tetragonal potassium calcium arsenide (KCaAs) (space group #129), (100) face, 5.1 Å thick film by PET-OMAD-S (machine-learned potential) => γ_surf 0.41 J m-2
BaSi2 (space group P6/mmm), (10-11) surface, 11.6 Å film by r2SCAN+SOC (remark: doubtful: the reference from which the result counts may be unsound) => γ_surf 0.39 J m-2